Calculated properties

[r2SCAN+rVV10] PbTcO4Cl (C2/m): hole effective mass at 8° from [101] = 2.1 mₑ, effective mass of holes in the plane normal to that direction = 3.4 mₑ